{"formula": "BaAlGaSe4", "sg": "Ama2", "case": "+1.5% uniaxial strain along [001]", "xc": "PBEsol+D3(BJ)", "computed minimum direct band gap [eV]": 2.459}
{"formula": "orthorhombic K2BrCl", "sg": "Cmmm, #65", "xc": "DD-r2SCANH", "computed minimum direct band gap [eV]": 8.236}
{"formula": "tetragonal TiSiC2", "sg": "P-4m2, #115", "case": "at 10 GPa", "xc": "hybrid DFT (HSE06)", "computed minimum direct band gap [eV]": 1.525}
{"formula": "monoclinic In3Hg2CdSb3O3", "sg": "Cm, #8", "xc": "DFT-LDA", "remark": "doubtful: the gap is so narrow that the bands may be crossed or inverted", "computed minimum direct band gap [eV]": 0.212}
{"formula": "Li2HgTe2", "sg": "I4/mmm", "xc": "HSEsol", "computed minimum direct band gap [eV]": 1.129, "median energy of optical excitations [eV]": 4.896}
{"formula": "Y2Se3", "sg": "R-3c", "case": "on the lattice of La2Se3", "xc": "B3PW91", "computed minimum direct band gap [eV]": 3.449}
{"formula": "trigonal Hg7PbSSe7", "sg": "P3m1, #156", "xc": "B3PW91", "remark": "doubtful", "computed minimum direct band gap [eV]": 0.649}
{"formula": "orthorhombic Mg3O2Se", "sg": "Immm, #71", "xc": "DFT (PBEsol)", "computed minimum direct band gap [eV]": 0.838}
{"formula": "tetragonal InAg2BSe4", "sg": "I-4, #82", "xc": "hybrid DFT (HSE06)", "computed minimum direct band gap [eV]": 1.660, "directionally averaged hole effective mass (harmonic mean) [m_0]": 0.664}
{"formula": "trigonal Mg2STe", "sg": "P3m1, #156", "case": "at 4 GPa", "xc": "DFT (PBEsol)", "computed minimum direct band gap [eV]": 1.575}
{"formula": "monoclinic InK4I3Br2", "sg": "C2/m, #12", "case": "+3% uniaxial strain along [010], other dimensions held", "xc": "hybrid DFT (HSE06)", "computed minimum direct band gap [eV]": 3.472}
{"formula": "tetragonal Ag4NaCl5", "sg": "I4/mmm, #139", "xc": "DSH+SOC", "computed minimum direct band gap [eV]": 5.319}
{"formula": "monoclinic Zn3PbTeSSe2", "sg": "Cm, #8", "xc": "hybrid DFT (HSE06)", "computed minimum direct band gap [eV]": 2.503}
{"formula": "Sc2InN3", "sg": "P-3m1", "xc": "PBE0", "computed minimum direct band gap [eV]": 4.064}
{"formula": "orthorhombic thallium(I) orthovanadate", "sg": "Imm2, #44", "case": "-0.75% uniaxial strain along [100]", "xc": "r2SCAN+SOC", "computed minimum direct band gap [eV]": 2.776}
{"formula": "monoclinic GaIn3TeS3", "sg": "Pm, #6", "case": "+1.5% biaxial strain in the (001) plane", "xc": "DFT (PBEsol)", "computed minimum direct band gap [eV]": 1.197}
{"formula": "K2ThGeSeS3", "sg": "Pm", "case": "on the lattice of K2ThSnSeS3", "xc": "hybrid DFT (HSE06)", "computed minimum direct band gap [eV]": 2.905}
{"formula": "cubic PbCoNb", "sg": "F-43m, #216", "xc": "rSCAN", "computed minimum direct band gap [eV]": 1.492}
{"formula": "orthorhombic AlB2PAs2", "sg": "Imm2, #44", "case": "+3.6% uniaxial strain along [010]", "xc": "mBJ", "computed minimum direct band gap [eV]": 1.809}
{"formula": "rhombohedral IrYH6", "sg": "R-3m, #166", "xc": "DFT (PBEsol)", "computed minimum direct band gap [eV]": 2.573}
{"formula": "rhombohedral LaRb3Br6", "sg": "R-3, #148", "xc": "DFT (PBEsol)", "remark": "doubtful: two programs disagree under PBEsol", "computed minimum direct band gap [eV]": 4.239}
{"formula": "hexagonal GeSiC2", "sg": "P-6m2, #187", "case": "-0.5% uniaxial strain along [11-20]", "xc": "M11", "computed minimum direct band gap [eV]": 6.735}
{"formula": "MgCd2O3", "sg": "P-3m1", "xc": "hybrid DFT (HSE06)", "computed minimum direct band gap [eV]": 2.068}
{"formula": "tetragonal Mg4Rb2KCsP4", "sg": "I4mm, #107", "xc": "RS-DDH", "computed minimum direct band gap [eV]": 2.648}